{"formula": "ScZrAl", "sg": "P4/nmm", "xc": "HISS", "average volume per atom [A^3/atom]": 21}
{"formula": "BaRh2GeAs", "sg": "Fmm2", "xc": "DFT (r2SCAN)", "remark": "doubtful: two programs disagree under PBEsol", "lattice parameter c [angstrom]": 12.91}